Compound & Space group & Theory & Remark & Result \\
\hline
CsTlI4 & #14 & r2SCAN+rVV10 & - & max. phonon frequency 163 cm^-1; mean vibrational frequency 63 cm^-1; Debye temperature θ_D from the average phonon frequency 121 K; maximum phonon gap 50 cm^-1; zero-point vibrational energy (ZPVE) 11.7 meV/atom; specific heat c_v at 298 K 0.175 J g⁻¹ K⁻¹ \\
AuSb2H4F16 & P-1 & r2SCAN+rVV10 & - & max. phonon frequency 3336 cm^-1; highest zone-centre LO frequency 3336 cm^-1; mean vibrational frequency 498 cm^-1; Debye temperature θ_D from the average phonon frequency 956 K; maximum phonon gap 1287 cm^-1; zero-point vibrational energy (ZPVE) 92.7 meV/atom \\
CaP4O11 & #14 & r2SCAN & - & max. phonon frequency 1399 cm^-1; mean vibrational frequency 536 cm^-1; Debye temperature θ_D from the average phonon frequency 1029 K; maximum phonon gap 120 cm^-1; zero-point vibrational energy (ZPVE) 99.8 meV/atom; specific heat c_v at 298 K 0.729 J g⁻¹ K⁻¹ \\
Mn5O8 & #12 & r2SCAN+U & - & max. phonon frequency 718 cm^-1; highest zone-centre LO frequency 714 cm^-1; mean vibrational frequency 400 cm^-1; Debye temperature θ_D from the average phonon frequency 767 K; maximum phonon gap 0 cm^-1; zero-point vibrational energy (ZPVE) 74.3 meV/atom \\
CrSiF6·4H2O & P21/c & r2SCAN+U+rVV10 & - & max. phonon frequency 3647 cm^-1; highest zone-centre LO frequency 3647 cm^-1; mean vibrational frequency 906 cm^-1; Debye temperature θ_D from the average phonon frequency 1738 K; maximum phonon gap 1809 cm^-1; zero-point vibrational energy (ZPVE) 168.5 meV/atom \\
In3GeO6 & Cmc21 & r2SCAN & may be too low, without LO-TO splitting & max. phonon frequency 700 cm^-1 \\
YAuGe & #186 & r2SCAN & may be too low, without LO-TO splitting & max. phonon frequency 221 cm^-1 \\
Bi8Te9 & #166 & r2SCAN+rVV10 & may be too low, without LO-TO splitting & max. phonon frequency 144 cm^-1 \\
MgZn4Se5 & #156 & r2SCAN & - & max. phonon frequency 341 cm^-1; highest zone-centre LO frequency 341 cm^-1; mean vibrational frequency 161 cm^-1; Debye temperature θ_D from the average phonon frequency 308 K; maximum phonon gap 43 cm^-1; zero-point vibrational energy (ZPVE) 29.9 meV/atom \\
AuS & C2/m & r2SCAN+rVV10 & - & max. phonon frequency 362 cm^-1; mean vibrational frequency 196 cm^-1; Debye temperature θ_D from the average phonon frequency 376 K; maximum phonon gap 95 cm^-1; zero-point vibrational energy (ZPVE) 36.5 meV/atom; specific heat c_v at 298 K 0.197 J g⁻¹ K⁻¹ \\
Mg6Cu16Si7 & #225 & r2SCAN & - & max. phonon frequency 410 cm^-1; mean vibrational frequency 198 cm^-1; Debye temperature θ_D from the average phonon frequency 380 K; maximum phonon gap 64 cm^-1; zero-point vibrational energy (ZPVE) 36.9 meV/atom; specific heat c_v at 298 K 0.488 J g⁻¹ K⁻¹ \\
La3MoO7 & #19 & r2SCAN+U & - & max. phonon frequency 782 cm^-1; highest zone-centre LO frequency 782 cm^-1; mean vibrational frequency 298 cm^-1; Debye temperature θ_D from the average phonon frequency 571 K; maximum phonon gap 18 cm^-1; zero-point vibrational energy (ZPVE) 55.3 meV/atom \\
MgB12C2 & #74 & r2SCAN & - & max. phonon frequency 1246 cm^-1; mean vibrational frequency 716 cm^-1; Debye temperature θ_D from the average phonon frequency 1373 K; maximum phonon gap 155 cm^-1; zero-point vibrational energy (ZPVE) 133.1 meV/atom; specific heat c_v at 298 K 0.903 J g⁻¹ K⁻¹ \\
C12H26Cl2N2O2 & #2 & r2SCAN+rVV10 & - & max. phonon frequency 3431 cm^-1; highest zone-centre LO frequency 3431 cm^-1; mean vibrational frequency 1305 cm^-1; Debye temperature θ_D from the average phonon frequency 2503 K; maximum phonon gap 1287 cm^-1; zero-point vibrational energy (ZPVE) 242.7 meV/atom \\
LiMnPO4 & #63 & r2SCAN+U & - & max. phonon frequency 1154 cm^-1; highest zone-centre LO frequency 1154 cm^-1; mean vibrational frequency 455 cm^-1; Debye temperature θ_D from the average phonon frequency 873 K; maximum phonon gap 284 cm^-1; zero-point vibrational energy (ZPVE) 84.7 meV/atom \\
CaCuVTe3 & #11 & r2SCAN+rVV10 & - & max. phonon frequency 213 cm^-1; mean vibrational frequency 123 cm^-1; Debye temperature θ_D from the average phonon frequency 235 K; maximum phonon gap 0 cm^-1; zero-point vibrational energy (ZPVE) 22.8 meV/atom; specific heat c_v at 298 K 0.269 J g⁻¹ K⁻¹ \\
ZrTaC2 & #166 & r2SCAN & - & max. phonon frequency 697 cm^-1; mean vibrational frequency 375 cm^-1; Debye temperature θ_D from the average phonon frequency 719 K; maximum phonon gap 205 cm^-1; zero-point vibrational energy (ZPVE) 69.7 meV/atom; specific heat c_v at 298 K 0.250 J g⁻¹ K⁻¹ \\
Cu2HgSiSe2S2 & #42 & r2SCAN & - & max. phonon frequency 493 cm^-1; highest zone-centre LO frequency 493 cm^-1; mean vibrational frequency 186 cm^-1; Debye temperature θ_D from the average phonon frequency 357 K; maximum phonon gap 73 cm^-1; zero-point vibrational energy (ZPVE) 34.7 meV/atom \\
huntite-type CeSc3(BO3)4 & - & r2SCAN+U & - & max. phonon frequency 1408 cm^-1; highest zone-centre LO frequency 1405 cm^-1 \\
Mg(VO)2(PO4)2 & P21/c & r2SCAN+U & - & max. phonon frequency 1204 cm^-1; highest zone-centre LO frequency 1204 cm^-1; mean vibrational frequency 494 cm^-1; Debye temperature θ_D from the average phonon frequency 948 K; maximum phonon gap 149 cm^-1; zero-point vibrational energy (ZPVE) 91.9 meV/atom \\
Ca4MnO5 & I4/m & r2SCAN+U & - & max. phonon frequency 558 cm^-1; mean vibrational frequency 287 cm^-1; Debye temperature θ_D from the average phonon frequency 551 K; maximum phonon gap 0 cm^-1; zero-point vibrational energy (ZPVE) 53.4 meV/atom; specific heat c_v at 298 K 0.711 J g⁻¹ K⁻¹ \\
K2Hf3OF12 & #166 & r2SCAN & - & max. phonon frequency 701 cm^-1; highest zone-centre LO frequency 700 cm^-1; mean vibrational frequency 282 cm^-1; Debye temperature θ_D from the average phonon frequency 542 K; maximum phonon gap 100 cm^-1; zero-point vibrational energy (ZPVE) 52.5 meV/atom \\
Mg4AgZn & #97 & r2SCAN & - & max. phonon frequency 248 cm^-1; mean vibrational frequency 162 cm^-1; Debye temperature θ_D from the average phonon frequency 311 K; maximum phonon gap 0 cm^-1; zero-point vibrational energy (ZPVE) 30.2 meV/atom; specific heat c_v at 298 K 0.523 J g⁻¹ K⁻¹ \\
Zn(O2)F2 & #13 & r2SCAN+rVV10 & - & max. phonon frequency 1615 cm^-1; mean vibrational frequency 294 cm^-1; Debye temperature θ_D from the average phonon frequency 564 K; maximum phonon gap 1131 cm^-1; zero-point vibrational energy (ZPVE) 54.7 meV/atom; specific heat c_v at 298 K 0.778 J g⁻¹ K⁻¹ \\
Sr2YAlS5 & #36 & r2SCAN & - & max. phonon frequency 519 cm^-1; highest zone-centre LO frequency 519 cm^-1; mean vibrational frequency 203 cm^-1; Debye temperature θ_D from the average phonon frequency 390 K; maximum phonon gap 52 cm^-1; zero-point vibrational energy (ZPVE) 37.8 meV/atom \\
Ga2Te2S & #9 & r2SCAN+rVV10 & - & max. phonon frequency 395 cm^-1; highest zone-centre LO frequency 395 cm^-1; mean vibrational frequency 157 cm^-1; Debye temperature θ_D from the average phonon frequency 300 K; maximum phonon gap 132 cm^-1; zero-point vibrational energy (ZPVE) 29.1 meV/atom \\
In3O2F5 & #62 & r2SCAN & - & max. phonon frequency 628 cm^-1; highest zone-centre LO frequency 628 cm^-1; mean vibrational frequency 291 cm^-1; Debye temperature θ_D from the average phonon frequency 558 K; maximum phonon gap 0 cm^-1; zero-point vibrational energy (ZPVE) 54.1 meV/atom \\
MgMnGa2O6 & R3 & r2SCAN+U & - & max. phonon frequency 716 cm^-1; highest zone-centre LO frequency 705 cm^-1; mean vibrational frequency 406 cm^-1; Debye temperature θ_D from the average phonon frequency 779 K; maximum phonon gap 20 cm^-1; zero-point vibrational energy (ZPVE) 75.5 meV/atom \\
Ba3SrSb2O9 & P-1 & r2SCAN & - & max. phonon frequency 747 cm^-1; mean vibrational frequency 294 cm^-1; Debye temperature θ_D from the average phonon frequency 564 K; maximum phonon gap 53 cm^-1; zero-point vibrational energy (ZPVE) 54.7 meV/atom; specific heat c_v at 298 K 0.344 J g⁻¹ K⁻¹ \\
ZnIn2CrO6 & P1 & r2SCAN+U & - & max. phonon frequency 688 cm^-1; highest zone-centre LO frequency 683 cm^-1; mean vibrational frequency 345 cm^-1; Debye temperature θ_D from the average phonon frequency 662 K; maximum phonon gap 0 cm^-1; zero-point vibrational energy (ZPVE) 64.2 meV/atom \\
Sr3BiO6 & #148 & r2SCAN & may be too low, without LO-TO splitting & max. phonon frequency 572 cm^-1 \\
La2Pd2O5 & #84 & r2SCAN & - & max. phonon frequency 592 cm^-1; highest zone-centre LO frequency 592 cm^-1; mean vibrational frequency 303 cm^-1; Debye temperature θ_D from the average phonon frequency 581 K; maximum phonon gap 28 cm^-1; zero-point vibrational energy (ZPVE) 56.3 meV/atom \\